First-principles data

compound  symmetry  case  functional  result
HfZrO4  P21/c  (010) surface, 7.3 Å film  LDA  electron affinity 4.12 eV
NaLiBaSrH₆  I-4m2, no. 119  -  GGA-PBE  density 3.263 g/cm³; mean distance to the nearest neighbour 2.130 Å; mean distance from Ba to its 12 nearest neighbours 2.865 Å; mean distance from Sr to its 12 nearest neighbours 2.865 Å